Q: What does PBEsol give for anatase TiO2 with 1 Bi for Ti and 1 interstitial H in 16 formula units (lowest arrangement found, stress-free, space group Pm, the ideal anatase cell's axes a ≤ b, single domain at 0 K and fixed strain) (remark: the same calculation in r2SCAN+rVV10 missed its lab check)?
A: The average total (electronic + ionic) dielectric constant is 46.9, the static dielectric constant ε_0 in the a direction is 50.7, the static permittivity in the b direction is 61.4 and the c-axis static dielectric constant is 28.4.

Task: estimate the r2SCAN+rVV10 result for a free-standing (011) slab of polar orthorhombic (Pca21) HfO2 with 8 cation layers (P ∥ c, 1 O²⁻ per 37 Å² moved from the −P face to the +P face) (remark: not checked against measurements; the bare film is only metastable; it may have no barrier to the lower form; only metastable).
Answer: Δ(E_vac − E_VBM) relative to the bare film (bulk VBM, mean of the two faces) 0.17 eV

Task: estimate the LAK on r2SCAN geometries result for an In atom (neighbours O at 2.03, 2.10, 2.11 and 2.17 Å; nearest metal Ga at 2.65 Å; 2.31 Å from the defect) at an O vacancy holding one H (charge 0; as H on metal; the missing O was bonded to 1 In and 2 Zn; nearest metals Zn at 1.7 Å, Zn at 2.0 Å, In at 2.3 Å, Zn at 3.0 Å and Zn at 3.1 Å) in a-In–Ga–Zn–O with cation ratio In:Ga:Zn = 1:1:2 (remark: a learned potential made the glass; this form is never the stable one in HSE06).
Answer: s-orbital spin population in the atom's PAW sphere 0.053 electrons, p-orbital spin population in the atom's PAW sphere 0.067 electrons and d-orbital spin population in the atom's PAW sphere 0.017 electrons

Q: What does HSE06 give for a C vacancy with added 3 H near the interface of nitrided SiO2 on the polar faces of 4H-SiC (3.8 Å into the 4H-SiC from interface 1, the Si face, (0001), of 4H-SiC against nitrided SiO2) (remark: one site in one model)?
A: The spin-only total magnetic moment of the supercell, charge state +3 is 0.00 μ_B.

Task: estimate the r2SCAN molecular dynamics result for the arsenic recoil atom in AlAs (No. 216) (coordination 4 Al, 144-atom box, 0 K, recoil angle ≈3° to [111] and 68° to a PKA-to-neighbor bond vector, impact parameter b = 2.1 Å for Al 4.2 Å ahead) (remark: not checked against measurements; the damage lies in a narrow window, as a stronger kick left none).
Answer: TDE for any surviving defect 13.7 eV and displacement threshold T_d for generating any Frenkel pair 16.4 eV

Q: What does PBEsol on HSE06 geometries give for the phosphorus-phosphorus pair (P_N–P_N) in alpha-GaN (charge +1, spin 1/2, about Cs symmetry, nucleus: Ga with 4 N at 1.94 to 1.96 Å, 3.3 Å from the atom with the most spin, mean of 2 alike) (remark: this charge is never the stable one; the isotropic part lacks core polarization)?
A: The isotropic hyperfine parameter a(⁶⁹Ga) is -6.97 MHz and the Ga-69 dipolar hyperfine constant A_dip (A∥ = A_iso + 2A_dip) is 1.15 MHz.

Q: What does binary-encounter-Bethe (BEB) theory on G0W0 levels//ωB97X-D3(BJ) give for gaseous HfCl(OMe) (name: chloro(methoxo)hafnium) (remark: not checked against measurements; the spin-orbit correction may lower a closed shell slightly too much)?
A: The k_ion (Maxwellian electrons, k_BT = 2 eV) is 1.2e-15 m³/s, the k_ion (Maxwellian electrons, k_BT = 3 eV) is 6.4e-15 m³/s, the k_ion (Maxwellian electrons, k_BT = 5 eV) is 2.9e-14 m³/s and the k_ion (Maxwellian electrons, k_BT = 10 eV) is 1.2e-13 m³/s.

Q: What does harmonic transition-state theory on rev-vdW-DF2 give for the reaction H2O* → OH* + H* on Ru(0001) precovered with 1.9 chd per nm² (1.59 nm² cell, chd: 1,3-cyclohexadiene) (remark: this method missed its lab check on clean surfaces' barriers; any barrier to entering the layer is left out)?
A: The log10 of the reactive sticking coefficient at 300 °C, neglecting site blocking by the layer is -2.2.

Q: What does ωB97M-V/C-PCM//B3LYP-D4 give for AcOOH-mediated oxidation of the silicon model compound Si(OH)3–SiH2OH at its Si–Si bond in water (3 additional explicit water molecules, 1 M etchant, stepwise oxidation) (remark: this method missed its lab check; a lower path may exist)?
A: The Gibbs free energy of activation ΔG‡ at 25 °C for the greatest climb from the reactants or any previously reached minimum is 98.2 kJ mol⁻¹ and the log10 of the per-bond transition state theory rate in s⁻¹ at 25 °C in 1 M etchant is -4.4.

Q: What does DD-PBE0 give for oxygen vacancy (V_O) in amorphous indium silicon oxide with In:Si = 14:1 (remark: a learned potential made the glass; not checked against measurements; only 6 of 24 sites gave a value; in r2SCAN it would probably ionise first at most sites; a larger cell would probably lower r2SCAN's barrier at most sites)?
A: The site-to-site spread (SD) of the lowest single-jump vacancy barrier, q = 0 is 0.63 eV.

Task: estimate the r²SCAN result for the germanium-nitrogen pair (Ge_Zr–N_O) in monoclinic ZrO2 (q = +3, 3-fold coordinated O site, host O–Zr bond lengths 2.05–2.16 Å) (remark: such values missed their lab check, which had only other elements).
Answer: ΔE_B(Zr 3d) w.r.t. perfect bulk (initial-state approx., 1 atom, 2.8 Å from defect center) 0.63 eV and ΔE_B(Zr 3d) w.r.t. perfect bulk (initial-state approx., 1 atom, 3.4 Å from defect center) 0.63 eV

Task: estimate the r2SCAN on r2SCAN+rVV10 geometries result for a C atom (in C4H12NO3Si; bonded to H, N, O and C) of the adsorbed product of the step O-SiH2(NEt2)* + O3 → O-SiH2(NEtCHMe-OOOH)* (earlier: SiH2(NEt2)2 binds at O-H and loses NEt2 as HNEt2) on silanol-terminated SiO2 (α-cristobalite, (101) face) with 4.9 single ≡Si–OH sites per nm² (surface concentration Γ = 0.61 nm⁻²) (remark: the product may have lower forms).
Answer: ground-state partial charge on C from Bader analysis 0.80 e, QTAIM charge of C in the presence of the core hole, including the hole's charge -0.31 e and Bader electron gain ΔN of the adsorbate in response to core ionization (overestimates the transferred charge) 0.08

Q: What does r²SCAN give for a Ga atom (bonded to 4 O; 3.97 Å from the defect) at an O vacancy (charge 0; the missing O was bonded to 1 Ga and 2 Zn; nearest metals Zn at 1.3 Å, Ga at 1.6 Å, Zn at 2.2 Å, Zn at 3.4 Å and Ga at 3.4 Å) in amorphous gallium-zinc oxide (1:2 Ga:Zn) (remark: such values missed their lab check; a learned potential made the glass)?
A: The ⁷¹Ga NMR quadrupolar coupling parameter C_Q is 11.4 MHz and the quadrupole asymmetry parameter η is 0.42.

Q: What does ωB97X-D3(BJ) give for the gas-phase abstraction SiH(N(CH3)2)3 + CH3 → Si(N(CH3)2)3 + CH4?
A: The new C–H bond length in the second product is 1.10 angstrom, the Mayer's bond order for the new carbon-hydrogen bond in the second-listed product is 1.00 and the q(C) (Hirshfeld, second product) is -0.17 e.

Q: What does PBEsol (partly with r2SCAN force constants) + T-matrix and Boltzmann transport give for a sodium interstitial in bixbyite In2O3 (net charge +1 per defect, number density 1 x 10^20/cm^3, scattering by free charge carriers excluded) (remark: the same calculation in r2SCAN missed its lab check on dopants that give free carriers; the defect's scattering is probably a little low)?
A: The 200 K lattice thermal conductivity is 19.1 W/mK, the 400 K lattice thermal conductivity is 8.61 W/mK and the 600 K lattice thermal conductivity is 5.82 W/mK.

Q: What does LAK on r2SCAN geometries give for an O atom (bonded to 3 In and 1 Ga; 2.95 Å from the defect) at an O vacancy holding two H (charge 0; as two H on metals; the missing O was bonded to 2 In and 1 Ga; nearest metals Ga at 2.0 Å, In at 2.0 Å, In at 2.2 Å, Ga at 3.2 Å and Ga at 3.4 Å) in a-In–Ga–Zn–O with cation ratio In:Ga:Zn = 3:2:1 (remark: such values missed their lab check; a learned potential made the glass)?
A: The electric quadrupole coupling constant C_Q of the O-17 nucleus is 3.13 MHz.

Q: What does B3LYP-D4/C-PCM give for the transition state in the aqueous oxidation of the Si-Si bond of SiH(SiH3)(OH)-SiH3 (a cluster model of silicon) by ClO⁻ (3 further explicit waters, etchant at 1 mol/L, one-step oxidation; at this point: 2 Si-O bonds form, Si-Si breaks and O-Cl breaks)?
A: The Si–Si_LG distance (LG: leaving group) is 2.356 angstrom, the magnitude of the imaginary vibrational frequency is 106 cm^-1, the bond-forming Si–O distance is 2.303 angstrom and the angle between the incoming and leaving groups at the reaction center is 81 degrees.

Task: estimate the LC-ωPBE-D3(BJ)/SMD//B3LYP-D4 result for In–Sb bond oxidation in In(OH)2(H2O)-SbH2 (InSb cluster model) by aqueous H2O2 (3 additional explicit water molecules, 1 M etchant, stepwise oxidation) (remark: this method missed its lab check; the change with temperature is unreliable; the metal has fewer neighbors than in many solids, so may react far more easily than its film; the metal may hold too few waters; ωB97M-V's barriers on metals are below measured ones).
Answer: log10 of the per-bond transition state theory rate in s⁻¹ at 80 °C in 1 M etchant -7.7

Task: estimate the HISS result for fluorine interstitial defect in amorphous In-Ga-Zn oxide of metal composition In:Ga:Zn = 2:1:3 (site where it relaxes to a fluoride ion in the -1 charge state, d(F–Zn) = 2.09 Å, d(F–In) = 2.27, 2.37 Å, E_F = E_C, μ_F = ½E(F2)) (remark: a learned potential made the glass; not checked against measurements; one site in one model).
Answer: formation energy at charge -1 -3.81 eV

Task: estimate the r²SCAN result for Al on In's site near the interface of amorphous Al2O3 on amorphous In3GaZn2O8 (6.6 Å into the amorphous In3GaZn2O8 from interface 1, at a site bonded to 6 O) (remark: one site in one model; shallow levels aren't counted).
Answer: lowest-formation-energy charge state across the whole amorphous In3GaZn2O8 band gap 0.00 e

Q: What does RPBE//r2SCAN+rVV10 give for bare GaAs(110) following oxygen adsorption, 2.2 × 10¹⁴ cm⁻² O added (periodic surface cell, 1.35 nm² in area) (remark: a rebuilt layer, which a real surface needn't reach; r2SCAN+rVV10 missed its lab check on level shifts)?
A: The ΔE_vac vs. the unmodified surface (referenced to the potential deep in the slab) is -0.12 eV.

Task: estimate the HSE06 result for a defect pair of a boron-for-silicon substitution and a vanadium-for-silicon substitution in 4H-SiC (4H polytype, charge -1, spin 1/2, on the hexagonal site of Si and the quasi-cubic site of Si, about C1 symmetry, nucleus: V with 4 C at 1.95 to 2.02 Å, part of the defect and with the most spin) (remark: transition-metal guests' couplings missed their lab check; the orbital term is left out, and may be large).
Answer: ⁵¹V principal hyperfine parameter A_ii closest to zero -52.5 MHz, middle ⁵¹V HFC tensor eigenvalue (sorted by absolute value) 91.5 MHz, largest-magnitude principal value of the ⁵¹V hyperfine tensor -229 MHz and core-polarization contribution to the isotropic ⁵¹V hyperfine coupling constant -253 MHz

Task: estimate the HSE06 result for interstitial phosphorus in cubic GaP (net magnetization 0 μB (q = +1), 1 μB (q = 0), metastable geometry for q = 0).
Answer: trap level E_t − E_v (+1/0) 1.64 eV and donor ionization energy (+1/0) 0.62 eV

Task: estimate the r2SCAN ΔSCF on r2SCAN+rVV10 geometries result for a C atom (bonded to 3 H and Si; one of 3 alike) of intact adsorbed SiMe3(NMe2) on bare amorphous Al2O3 substrate (surface concentration Γ = 0.90 nm⁻²) (remark: its lab check passed, but had no case like this; one small patch, and a learned potential made the glass; at best metastable, as a reacted form is lower).
Answer: C 1s core-level binding energy (CLBE, from the surface's pre-adsorption vacuum level, aligned to one measured peak) 290.27 eV

Q: What does HSE06 ΔSCF on r2SCAN geometries give for the carbon-tin pair (C_O–Sn_Ga) in β-Ga2O3 (No. 12) (charge -1, on the O site with 4 Ga at 1.87 to 2.07 Å and the Ga site with 6 O at 1.94 to 2.07 Å, atom: Sn with 1 C at 2.06 Å and 5 O at 2.06 to 2.21 Å, part of the defect) (remark: such values missed their lab check, which had only other elements)?
A: The ΔE_B(Sn 3d) relative to Sn_Ga (q = +1) is -1.79 eV.

Task: estimate the HSE06 result for the aluminum-tungsten pair (Al_Zr–W_Hf) in HfZrO4 (No. 7) (polar orthorhombic phase, Hf and Zr in alternate (001) planes, charge +2, spin 1/2, about C1 symmetry, nucleus: Al with 6 O at 1.92 to 1.99 Å, part of the defect, 1.93 Å from the atom with the most spin).
Answer: aluminum-27 nuclear quadrupole coupling eQV_zz/h 3.29 MHz, η 0.58, spin density integrated over the atom's Voronoi cell -0.009 electrons, s-orbital spin population in the atom's PAW sphere -0.003 electrons, p-orbital spin population in the atom's PAW sphere -0.005 electrons and d-orbital spin population in the atom's PAW sphere -0.001 electrons

Q: What does rev-vdW-DF2//r2SCAN+rVV10 give for the ligand transfer F* + BCl3 → Cl* + BFCl2, which hands Cl to a top Cd atom (originally bonded to 7 F) on CdF2(111) (periodic surface cell, 1.50 nm² in area) (remark: r2SCAN+rVV10 missed its lab check on barriers; a barrierless path may exist; the saddle may be that of another motion)?
A: The E(TS) − E(adsorbed state) is 0.08 eV, the TS energy relative to separated reactants is -1.15 eV and the transition-state energy relative to the adsorbed products is 0.34 eV.

Q: What does r2SCAN+rVV10 give for a wurtzite Al0.75Y0.25N(0001) thin-film capacitor with its top and bottom W(110) electrodes shorted together (8 cation planes thick, ordered alloy with zigzag chains of the rarer cation, bcc W strained to fit the film, single domain, planes counted from the interface that the polarization points away from) (remark: not checked against measurements; the electrode is strained by up to 5.4%; an interface reacted)?
A: The out-of-plane polar cation–anion displacement in cation layer 7 is 0.61 angstrom and the out-of-plane polar cation–anion displacement in cation layer 8 is 0.44 angstrom.

Task: estimate the r2SCAN+rVV10//rev-vdW-DF2 result for the reaction Ir(C2H4)2(Cp)* → Ir(C2H4)2* + (Cp)* on Ir(111) precovered with 7.4 O per nm² (slab area 1.61 × 10⁻¹⁴ cm² per cell) (remark: the same calculation in rev-vdW-DF2 missed its lab check on clean surfaces' barriers; the barrier may be far too high, as the path may not begin at the reactant's lowest pose; any barrier to entering the layer is left out; DFT didn't follow the whole path).
Answer: transition-state energy referenced to the vapour-phase reactant -0.03 eV

Task: estimate the harmonic transition-state theory on rev-vdW-DF2 result for the reaction NH3* → NH2* + H* on Al/Ni-terminated NiAl(110) precovered with 6.4 NH per nm² (0.94 nm² cell) (remark: this method missed its lab check on clean surfaces' barriers; the surface itself rearranges).
Answer: lg(k_fwd/s⁻¹) at 200 °C 4.9, lg(k_fwd/s⁻¹) at 300 °C 6.3 and lg(k_fwd/s⁻¹) at 400 °C 7.3

Task: estimate the r²SCAN result for (011)-twinned MnP-type NiSi with Si replaced by Sn at the twin boundary (3.01 solute atoms/nm²).
Answer: shortest Sn–Ni interatomic distance 2.46 angstrom, shortest Sn–Si interatomic distance 2.83 angstrom, Bader charge of the Sn solute 0.61 e and solute-induced expansion normal to the boundary (relative to the clean boundary) 0.29 angstrom

Task: estimate the HSE06-D3(BJ)//r2SCAN+rVV10 result for the etch step HF(g) → F (on 1 Zn) + H (on 1 S), with the surface's Zn-S parted (HF splitting its H-F bond, starting over Zn and S) on bare zinc-blende ZnS(110) (periodic surface cell, 1.22 nm² in area) (remark: not checked against measurements).
Answer: binding energy of the reactant on the surface before reaction (negative if bound) -0.55 eV and E_product − E_reactants for the same dissociation (reactants separated, product the lowest in energy found and possibly bonded otherwise than written) 0.26 eV